| Crystal | Symmetry | System | Functional | Remark | Result |
|---|---|---|---|---|---|
| Ba4B2ON4 | Cmce | Be on B's site | HSE06 | further charges may be stable | (-/0) charge transition level above the VBM 0.91 eV; (-/0) charge transition level below the CBM 3.09 eV |
| Bi2MgO4 | C2/m, monoclinic | N_{O}, Wyckoff site 4i, x = 0.17, y = 0, z = 0.81 | r2SCAN with HSE06 band edges | - | photoluminescence linewidth at 300 K for recombination of a conduction-band electron with the defect in charge state 0 0.56 eV |
| Rh2O3(II)-type Al2O3 | - | S_{O}, Wyckoff 8d, x = 0.15, y = 0.39, z = 0.4 | r2SCAN with HSE06 band edges | further charges may be stable | (2+/4+) charge transition level above the VBM 1.11 eV; (2+/4+) charge transition level below the CBM 6.38 eV; (+/2+) charge transition level above the VBM 1.87 eV; (+/2+) charge transition level below the CBM 5.62 eV; (0/+) charge transition level above the VBM 2.05 eV; (0/+) charge transition level below the CBM 5.44 eV |
| (100)-oriented orthorhombic perovskite YGaO3 surface | - | outermost layer 2 O, subsurface Y | r2SCAN | - | outward relaxation of surface O atoms relative to the slab center -0.21 Å |